Calculated properties

DFT-LDA run on AuMnAs (space group P4/nmm) (remark: not the ground state; doubtful) finished: electronic DOS in a window of about ±0.2 eV centered on the Fermi energy = 0.500 states/eV per atom
GGA-PBEsol run on monoclinic Ta₂TiVC₄ (space group C2/m, No. 12), +2.4% [010] uniaxial strain finished: electronic DOS in a window of about ±0.2 eV centered on the Fermi energy = 0.418 states/eV per atom, E_strain = 8.748 meV atom⁻¹, σ (uniaxial, tension positive) = 11.65 GPa
GGA-PBEsol run on monoclinic CrPt₂CoO₄ (space group C2/m, No. 12), -1.5% biaxial strain parallel to (001) (remark: doubtful) finished: electronic DOS in a window of about ±0.2 eV centered on the Fermi energy = 0.160 states/eV per atom, spin polarization P close to the Fermi level = -6.96 %, maximum site-projected spin moment = 2.663 μ_B, E_strain = 6.687 meV atom⁻¹
GGA-PBE run on β′-AgZn (space group Pm-3m, No. 221) finished: electronic DOS in a window of about ±0.2 eV centered on the Fermi energy = 0.237 states/eV per atom, average electron speed at the Fermi level = 14.34 10⁵ m/s
GFN1-xTB (tight binding) run on rhombohedral CSi₃ (space group R3m, No. 160), +2.4% equibiaxial strain in (0001), other strain components zero finished: electronic DOS in a window of about ±0.2 eV centered on the Fermi energy = 0.052 states/eV per atom, E_strain = 12.91 meV atom⁻¹, half-trace of the in-plane stress tensor (compression negative) = 5.177 GPa
DFT-LDA run on cubic K (space group Im-3m, No. 229) finished: electronic DOS in a window of about ±0.2 eV centered on the Fermi energy = 0.658 states/eV per atom, average electron speed at the Fermi level = 8.741 10⁵ m/s, shear modulus (VRH average) = 2.95 GPa, Young's modulus (Voigt–Reuss–Hill average) = 7.83 GPa, stiffness matrix element C11 = 10.04 GPa, stiffness matrix element C12 = 6.39 GPa [lab value: shear modulus 1.3 GPa (bcc), Young's modulus 3.6 GPa (bcc), C11 3.7 GPa (bcc, single crystal, 298 K), C12 3.14 GPa (cubic, single crystal, 295 K)]
vdW-DF2 run on orthorhombic RuNiGeSi (space group Pmn2₁, No. 31) (remark: doubtful) finished: electronic DOS in a window of about ±0.2 eV centered on the Fermi energy = 0.107 states/eV per atom
GGA-PBEsol run on rhombohedral Ta₄OsFe₂Ir (space group R-3m, No. 166) finished: electronic DOS in a window of about ±0.2 eV centered on the Fermi energy = 0.829 states/eV per atom, spin polarization P close to the Fermi level = 28.35 %, maximum site-projected spin moment = 1.704 μ_B
GGA-PBEsol run on monoclinic CuAl₇ (space group C2/m, No. 12), -2.4% biaxial strain parallel to (001) finished: electronic DOS in a window of about ±0.2 eV centered on the Fermi energy = 0.366 states/eV per atom, E_strain = 9.072 meV atom⁻¹, half-trace of the in-plane stress tensor (compression negative) = -3.641 GPa
SCAN run on R8 Ge finished: electronic DOS in a window of about ±0.2 eV centered on the Fermi energy = 0.105 states/eV per atom
GGA-PBE run on cubic Pb₂HfRuO₆ (space group Fm-3m, No. 225), +2.25% [110] uniaxial strain finished: electronic DOS in a window of about ±0.2 eV centered on the Fermi energy = 0.294 states/eV per atom, spin polarization P close to the Fermi level = -96.98 %, maximum site-projected spin moment = 1.479 μ_B, E_strain = 3.999 meV atom⁻¹, σ (uniaxial, tension positive) = 4.254 GPa
RPBE run on rock-salt HfN (space group Fm-3m), -3% uniaxial strain along [001] finished: electronic DOS in a window of about ±0.2 eV centered on the Fermi energy = 0.301 states/eV per atom, average electron speed at the Fermi level = 10.82 10⁵ m/s, E_strain = 17.86 meV atom⁻¹, σ (uniaxial, tension positive) = -17.24 GPa